compound; system; method; remark; enthalpy at 298 K with respect to the infinitely separated reactants [kJ mol⁻¹]
an intermediate of the gas-phase addition MoO2(acac)2 + NH3 → Mo(NH2O)(acac)2(OH); "singlet, whose only reacting bonds are the old H-N and the new N-O; acac: acetylacetonate"; PW6B95-D3(BJ)//ωB97X-D3(BJ); not checked against measurements; 220.0